Computed values

Q: What does r2SCAN+rVV10 give for NF₃ on a-Si₃N₄ with 4.3 NH₂ and 4.3 NH per nm² (coverage 0.86 per nm², intact) (remark: one small patch, and a learned potential made the glass; the surface is metastable, as it has a lower form; at best metastable, as a reacted form is lower in r2SCAN+rVV10)?
A: The shortest nonbonded F···H distance between adsorbate F and surface H is 2.27 Å and the largest change in F–N bond distance upon adsorption is 0.013 Å.

Task: estimate the r2SCAN+rVV10 result for octafluorocyclobutane adsorbed on 4H-SiC(0001), with one H on each top Si atom (coverage 1.02 per nm², intact).
Answer: shortest nonbonded F···H distance between adsorbate F and surface H 2.68 Å

Task: estimate the r2SCAN+rVV10 result for SF6 adsorbed on Si(111), with one CH3 on each top Si atom (coverage 0.87 per nm², intact).
Answer: shortest nonbonded F···H distance between adsorbate F and surface H 2.70 Å and largest change in S–F bond distance upon adsorption 0.002 Å